MgZnO2 (space group Pmc21), Pd on Zn's site, an ordered alloy
functional: DD-RSH-CAM
zero-phonon energy for electron capture at a centre of charge +1: 3.14 eV
relaxation energy for electron capture in charge state +1: 1.02 eV
avg. phonon energy (e⁻ capture at q = +1): 75 meV
Huang–Rhys factor S (lower bound, electron capture, q = +1): 13.6
classical electron capture barrier ΔEb (initial charge +1): 1.10 eV
free-to-bound emission peak (radiative electron capture, initial q = +1): 2.12 eV

Bi3SbTe6 (space group R-3m), C on Te's site, an ordered alloy, on the 6c site with 3 Bi neighbours at a mean 3.07 Å
functional: DD-RSH-CAM
remark: a lower state may be missing; this method missed its lab check on levels
zero-phonon energy for electron capture at a centre of charge -1: 0.41 eV
relaxation energy for electron capture in charge state -1: 0.32 eV
avg. phonon energy (e⁻ capture at q = -1): 13 meV
Huang–Rhys factor S (lower bound, electron capture, q = -1): 25.3
classical electron capture barrier ΔEb (initial charge -1): 0.01 eV

zinc orthostannate (space group P4₁22, #91), Agᵢ
functional: DD-RSH-CAM
remark: a lower state may be missing; this method missed its lab check on levels
zero-phonon energy for electron capture at a centre of charge +2: 3.01 eV
relaxation energy for electron capture in charge state +2: 1.17 eV
free-to-bound emission peak (radiative electron capture, initial q = +2): 1.84 eV
spectral width of the emission at T = 300 K (e⁻ capture, initial q = +2): 0.70 eV

cristobalite-like germanium diselenide (space group I-42d, #122), Rh_Ge
functional: r2SCAN+rVV10 with HSE06 band edges
zero-phonon energy for electron capture at a centre of charge 0: 1.27 eV
relaxation energy for electron capture in charge state 0: 0.28 eV
avg. phonon energy (e⁻ capture at q = 0): 18 meV
Huang–Rhys factor S (lower bound, electron capture, q = 0): 15.6
classical electron capture barrier ΔEb (initial charge 0): 0.86 eV
spectral width of the emission at T = 300 K (e⁻ capture, initial q = 0): 0.29 eV

ferroelectric orthorhombic hafnia, C_Hf
functional: HSE06
remark: a charge may not be stable
ZPL position for hole capture by a center of charge -3: 5.10 eV
dFC (hole capture, initial charge state -3): 1.56 eV
mean phonon energy ħω for hole capture at q = -3: 90 meV
crossing-point barrier for nonradiative multiphonon hole capture by the center in charge state -3: 2.00 eV
vertical emission energy for radiative hole capture by the -3 state: 3.54 eV
full width at half maximum of the emission band at 300 K for hole capture at charge -3: 0.91 eV

c-boron nitride, Siᵢ
functional: r2SCAN with HSE06 band edges
remark: a lower state may be missing; the guest may have taken a host atom's site; an unsure finite-size correction
zero-phonon energy for electron capture at a centre of charge +2: 3.19 eV
relaxation energy for electron capture in charge state +2: 1.26 eV
avg. phonon energy (e⁻ capture at q = +2): 81 meV
Huang–Rhys factor S (lower bound, electron capture, q = +2): 15.6
classical electron capture barrier ΔEb (initial charge +2): 0.73 eV
spectral width of the emission at T = 300 K (e⁻ capture, initial q = +2): 0.79 eV

AlSb (space group F-43m), interstitial Mn
functional: DD-RSH-CAM
remark: a lower state may be missing; a less sure level; this method missed its lab check on levels
ZPL position for hole capture by a center of charge +1: 0.91 eV
dFC (hole capture, initial charge state +1): 0.06 eV
vertical emission energy for radiative hole capture by the +1 state: 0.85 eV
full width at half maximum of the emission band at 300 K for hole capture at charge +1: 0.13 eV

ferroelectric LiTaO3 (space group R3c), interstitial Fe
functional: r2SCAN with HSE06 band edges
remark: a lower state may be missing; the guest may have taken a host atom's site
ZPL position for hole capture by a center of charge +2: 3.29 eV
dFC (hole capture, initial charge state +2): 0.93 eV
mean phonon energy ħω for hole capture at q = +2: 69 meV
lower-bound Huang-Rhys factor for capture of a hole by the defect with charge +2: 13.5
crossing-point barrier for nonradiative multiphonon hole capture by the center in charge state +2: 1.50 eV
full width at half maximum of the emission band at 300 K for hole capture at charge +2: 0.64 eV